{"formula": "PdTa2Te6", "sg": "C2/m, No. 12", "case": "2D form, layer count 2", "xc": "rVV10", "electron work function [eV]": 4.82}
{"formula": "Ta2MoGa", "sg": "P4/mmm", "case": "(110) surface, 4.7 Å film", "xc": "rMS-RPBEl", "electron work function [eV]": 4.72}
{"formula": "(11-20)-oriented Ir3Ni surface", "sg": "P-6m2, No. 187", "case": "t_film = 5.4 Å", "xc": "BLYP", "electron work function [eV]": 4.17}
{"formula": "Sc2HfIr3", "sg": "P4/mmm", "case": "(110) surface, 4.4 Å film", "xc": "r2SCAN", "electron work function [eV]": 3.95}
{"formula": "TiFe2Ga", "sg": "Fm-3m", "case": "(110) surface, 8.1 Å film", "xc": "LDA", "electron work function [eV]": 4.84}
{"formula": "(001)-oriented PPtS surface", "sg": "P213, No. 198", "case": "t_film = 5.8 Å", "xc": "sX-LDA", "remark": "doubtful: this k-mesh is coarse for a metal", "electron work function [eV]": 5.31}
{"formula": "MgIrGe", "sg": "P-62m", "case": "(10-10) surface, 17.1 Å film", "xc": "r2SCAN", "electron work function [eV]": 4.17}
{"formula": "(10-10)-oriented MgNi2Si2Y surface", "sg": "P-3m1, No. 164", "case": "t_film = 7.0 Å", "xc": "HSE06", "electron work function [eV]": 4.69}
{"formula": "(110)-oriented Fe2RhTi surface", "sg": "F-43m, No. 216", "case": "t_film = 6.2 Å", "xc": "r2SCAN", "remark": "doubtful", "electron work function [eV]": 4.54}
{"formula": "(0001)-oriented Al4Co3 surface", "sg": "R-3m, No. 166", "case": "t_film = 6.4 Å", "xc": "PBEsol", "electron work function [eV]": 4.37}
{"formula": "In2Te", "case": "(100) slab, thickness of about 9 Å, with substitution of the outermost In by Ag", "xc": "HSEsol", "electron work function [eV]": 4.85}
{"formula": "rock-salt ThC", "sg": "Fm-3m", "case": "(001) surface, 13.2 Å film", "xc": "r2SCAN", "electron work function [eV]": 2.81}
{"formula": "VCr5", "sg": "Cmmm", "case": "(010) surface, 12.0 Å film", "xc": "vdW-DF3-opt1", "electron work function [eV]": 5.00}
{"formula": "(101)-oriented Ag2Ca3 surface", "sg": "P4/mbm, No. 127", "case": "t_film = 11.4 Å", "xc": "LDA", "electron work function [eV]": 3.02}
{"formula": "MoRuAl", "sg": "I4mm", "case": "(110) surface, 4.2 Å film", "xc": "r2SCAN+SOC", "electron work function [eV]": 4.69}
{"formula": "(001)-oriented CoGaGe surface", "sg": "P4/nmm, No. 129", "case": "t_film = 10.9 Å", "xc": "HSE06", "remark": "doubtful", "electron work function [eV]": 4.82}
{"formula": "(100)-oriented Ag2BaGe2 surface", "sg": "I4/mmm, No. 139", "case": "t_film = 6.8 Å", "xc": "r2SCAN", "electron work function [eV]": 3.65}
{"formula": "(001)-oriented B4Cr surface", "sg": "Pnnm, No. 58", "case": "t_film = 8.5 Å", "xc": "LDA", "electron work function [eV]": 4.90}
{"formula": "(110)-oriented C3Ti2Zr surface", "sg": "I4/mmm, No. 139", "case": "t_film = 8.9 Å", "xc": "HSE06", "electron work function [eV]": 4.22}
{"formula": "Hf2TiMoSi2", "sg": "P21/m", "case": "(100) surface, 13.8 Å film", "xc": "HSE06", "electron work function [eV]": 3.08}
{"formula": "In5Sn6", "sg": "C2/m", "case": "(100) surface, 9.1 Å film", "xc": "PBEsol", "electron work function [eV]": 4.16}
{"formula": "(10-10)-oriented Ge2Nb3SiTi3 surface", "sg": "P-62m, No. 189", "case": "t_film = 17.7 Å", "xc": "r2SCAN+SOC", "electron work function [eV]": 4.11}
{"formula": "(11-20)-oriented C2MoTaV surface", "sg": "R3m, No. 160", "case": "t_film = 9.1 Å", "xc": "PBEsol", "electron work function [eV]": 3.99}
{"formula": "(10-10)-oriented B4W surface", "sg": "P63/mmc, No. 194", "case": "t_film = 10.2 Å", "xc": "r2SCAN+SOC", "electron work function [eV]": 5.38}